With HSE12s+SOC, we obtain for Hf4Bi7Sb (space group I-42m) an alloy formation enthalpy from the P4/nmm parent compounds HfSb2 and HfBi2 of -3.590 meV per atom.